At the r2SCAN+rVV10 level, the (001) HgGeSe surface [C2/m, no. 12] (HgSe-terminated, with Ge beneath) shows a scalar surface stress ½ Tr f (positive if tensile) of 0.1 N/m. According to DFT (r2SCAN), the (001) ScMgNi surface [Cmcm, no. 63] (ScMgNi-terminated, with ScMgNi beneath) has a scalar surface stress ½ Tr f (positive if tensile) of 1.4 N/m. At the DFT (r2SCAN) level, the (111) antifluorite Rh₂As surface (Rh-terminated, with As beneath) shows a scalar surface stress ½ Tr f (positive if tensile) of 1.6 N/m. According to DFT (r2SCAN), the (-131) Nd₂Mn₃Sb₄S₁₂ surface [P-1, no. 2] (S-terminated, with NdSb beneath) (remark: 4f levels left out) has a scalar surface stress ½ Tr f (positive if tensile) of 0.4 N/m. According to DFT (r2SCAN), the (110) surface of MnPd4 [I4/m] (ending in half a plane of Mn over Pd) has a scalar surface stress ½ Tr f (positive if tensile) of 1.4 N/m. At the DFT (r2SCAN) level, the (100) surface of La2Ti2O7 [P21] (ending in TiO2 over TiO) shows a scalar surface stress ½ Tr f (positive if tensile) of 1.3 N/m. According to DFT (r2SCAN), the (100) surface of rock-salt LuSe [Fm-3m] (ending in LuSe over LuSe) has a scalar surface stress ½ Tr f (positive if tensile) of 4.4 N/m. At the DFT (r2SCAN) level, the (100) NaCl-type DyP surface (DyP-terminated, with DyP beneath) shows a scalar surface stress ½ Tr f (positive if tensile) of 1.4 N/m.